r2SCAN+U gives Na6Ni3Sn7O20 (P2_1/m, monoclinic) a ΔEf of -1.82 eV per atom. DFT-r2SCAN gives LiLuCdWO6 (R3, rhombohedral) a ΔEf of -2.52 eV per atom. r2SCAN+U+rVV10 gives InMoI2Br4 (Pmma, orthorhombic) a ΔEf of -0.77 eV per atom. DFT-PBE predicts that NaB3O5 (Cc, monoclinic) has a ΔEf of -2.36 eV per atom. When Na2B6O10 (phase not stated) is measured, the formation enthalpy is -4580.6 kJ/mol. DFT-HSE06 gives BaS2O7 (P2/c, monoclinic) a ΔEf of -1.86 eV per atom. r2SCAN+rVV10 predicts that Be2Al2Se5 (P21) has a ΔEf of -0.96 eV per atom. r2SCAN+U gives Rb2ZrF6 (Fm-3m, cubic) a ΔEf of -3.64 eV per atom. DFT-PBE gives Ta5OsB4 (P4/m, tetragonal) (spin polarization neglected) a ΔEf of -0.65 eV per atom.